[r²SCAN] Ga2CrTeO8 (Cmmm), (001) plane strained biaxially by +2.4% (remark: doubtful: two programs disagree under PBEsol): elastic strain energy = 13.14 meV per atom
[PET-OMat-S (machine-learned potential)] alpha-WB (I41/amd), (110) plane strained biaxially by +1%: elastic strain energy = 4.215 meV per atom, average in-plane stress (tensile positive) = 6.283 GPa
[GGA-PBEsol] hafnium cobalt phosphide (Hf4CoP) (P4/mcc), -2.25% uniaxial deformation along [001], cell otherwise fixed (remark: doubtful): elastic strain energy = 6.738 meV per atom
[PET-OMat-S+D3(BJ) (machine-learned potential)] rubidium lithium selenide (RbLiSe) (P4/nmm), +2.4% uniaxial deformation along [100], cell otherwise fixed: elastic strain energy = 1.990 meV per atom, applied uniaxial stress (σ > 0 for tension) = 1.031 GPa
[MACE-MPA-0 (machine-learned potential)] Hf6CrSn2 (P-62m), +3.6% biaxial strain in the (10-10) plane: elastic strain energy = 24.61 meV per atom, average in-plane stress (tensile positive) = 5.009 GPa
[PET-OMAD-S (machine-learned potential)] intermetallic Ag5Al4 (Immm), ε_biax = +2.4% in the (010) plane, all other strains zero: elastic strain energy = 11.47 meV per atom, average in-plane stress (tensile positive) = 4.558 GPa
[PET-MAD-S 1.6 (machine-learned potential)] copper nickel oxide (CuNiO2) (I4122), (100) plane strained biaxially by +1%: elastic strain energy = 1.658 meV per atom, average in-plane stress (tensile positive) = 2.450 GPa
[r²SCAN+rVV10] CuAu-ordered Ga2PAs (P-4m2), +1% biaxial strain in the (001) plane: elastic strain energy = 2.267 meV per atom, average in-plane stress (tensile positive) = 1.433 GPa
[MACE-MPA-0 (machine-learned potential)] Hf2TiRu (P4/mmm), -0.75% biaxial strain in the (001) plane: elastic strain energy = 1.430 meV per atom, average in-plane stress (tensile positive) = -1.673 GPa
[DFT-LDA] α-PbO2 (Pbcn), uniaxial strain ε = -2.4% along [100] (remark: doubtful: it relaxed to a cell whose proportions differ from the given one's by over 8%): elastic strain energy = 3.993 meV per atom, applied uniaxial stress (σ > 0 for tension) = -3.700 GPa
[PET-OMat-S (machine-learned potential)] YbLa2O4I (P4/mmm), +3% biaxial strain in the (001) plane: elastic strain energy = 19.44 meV per atom, average in-plane stress (tensile positive) = 5.121 GPa
[PET-OMAD-S (machine-learned potential)] intermetallic NaBaHgBi (F-43m), (111) plane strained biaxially by +1.5%: elastic strain energy = 2.007 meV per atom, average in-plane stress (tensile positive) = 0.650 GPa
[GGA-PBEsol] CdHg4Se3STe (C2221), ε_biax = +2% in the (010) plane, all other strains zero: elastic strain energy = 7.428 meV per atom, average in-plane stress (tensile positive) = 1.961 GPa
[Stillinger-Weber (force field)] CdHg3S2Te2 (R3m), uniaxial strain ε = -2% along [1-100]: elastic strain energy = 1.713 meV per atom, applied uniaxial stress (σ > 0 for tension) = -0.920 GPa
[SevenNet-0+D3(BJ) (machine-learned potential)] In2GaBNP3 (P1), ε_biax = +2% in the (010) plane, all other strains zero: elastic strain energy = 8.546 meV per atom, average in-plane stress (tensile positive) = 3.777 GPa
[r²SCAN] RuAg2O2F4 (C2/m), (010) plane strained biaxially by -1%: elastic strain energy = 0.504 meV per atom, average in-plane stress (tensile positive) = -0.223 GPa
[r²SCAN] H-type La2Si2O7, uniaxial strain ε = -1.5% along [010]: elastic strain energy = 1.468 meV per atom, applied uniaxial stress (σ > 0 for tension) = -2.403 GPa
[GGA-PBEsol] intermetallic MgPdAu6 (I4/mmm), ε_biax = -2.4% in the (001) plane, all other strains zero (remark: doubtful): elastic strain energy = 21.85 meV per atom
[PET-OMat-S (machine-learned potential)] cobalt germanide (Co2Ge) (Pnma), +1.6% uniaxial deformation along [010], cell otherwise fixed: elastic strain energy = 2.924 meV per atom, applied uniaxial stress (σ > 0 for tension) = 4.987 GPa
[EAM (force field)] intermetallic FeCo3Pd (P-1), uniaxial strain ε = +0.5% along [010]: elastic strain energy = 0.102 meV per atom, applied uniaxial stress (σ > 0 for tension) = 0.606 GPa
[MACE-MPA-0 (machine-learned potential)] Ta4CrW3N4 (I4mm), -1.5% biaxial strain in the (001) plane: elastic strain energy = 9.002 meV per atom, average in-plane stress (tensile positive) = -7.956 GPa
[PET-OMAD-S (machine-learned potential)] vanadium nickel silicide (VNiSi) (Pnma), +0.75% [001]/[100] shear strain: elastic strain energy = 0.205 meV per atom, shear stress σs = 0.725 GPa
[PET-MAD-S 1.6 (machine-learned potential)] intermetallic Y3PdIn5 (P-62m), uniaxial strain ε = +0.75% along [1-100]: elastic strain energy = 0.358 meV per atom, applied uniaxial stress (σ > 0 for tension) = 0.679 GPa
[HSE] CoSb2-type IrN2, (100) plane strained biaxially by -1.5% (remark: doubtful: two programs disagree under PBEsol): elastic strain energy = 13.67 meV per atom
[PET-MAD-S 1.6 (machine-learned potential)] A15 V3Sn, uniaxial strain ε = -1.2% along [111]: elastic strain energy = 0.842 meV per atom, applied uniaxial stress (σ > 0 for tension) = -1.427 GPa
[PET-OMat-S (machine-learned potential)] intermetallic Co5Ni3Pt2 (Amm2), +4.5% [010]/[001] shear strain: elastic strain energy = 6.992 meV per atom, shear stress σs = 4.111 GPa
[GFN1-xTB (tight binding)] SiBi4Te7 (P-3m1), ε_biax = +1.5% in the (0001) plane, all other strains zero: elastic strain energy = 4.931 meV per atom, average in-plane stress (tensile positive) = 1.755 GPa
[MACE-MPA-0 (machine-learned potential)] intermetallic Fe3Ir3Co8 (Cmmm), uniaxial strain ε = -1.5% along [010]: elastic strain energy = 1.300 meV per atom, applied uniaxial stress (σ > 0 for tension) = -2.263 GPa
[SevenNet-0 (machine-learned potential)] BaMgAu (P-62m), -1.5% uniaxial strain along [11-20] (remark: doubtful: it relaxed to a cell whose proportions differ from the given one's by over 8%): elastic strain energy = 0.283 meV per atom, applied uniaxial stress (σ > 0 for tension) = -0.193 GPa
[HSE] barium copper oxide (BaCu2O2) (I41/amd), ε_biax = +3% in the (110) plane, all other strains zero (remark: doubtful: two programs disagree under PBEsol): elastic strain energy = 14.49 meV per atom
[SevenNet-l3i5 (machine-learned potential)] intermetallic Fe4Pd3Ni (I4/mmm), (001) plane strained biaxially by +1.6%: elastic strain energy = 3.607 meV per atom, average in-plane stress (tensile positive) = 2.423 GPa
[Tersoff (force field)] zinc-blende SiGe, uniaxial strain ε = +1% along [001]: elastic strain energy = 0.721 meV per atom, applied uniaxial stress (σ > 0 for tension) = 1.092 GPa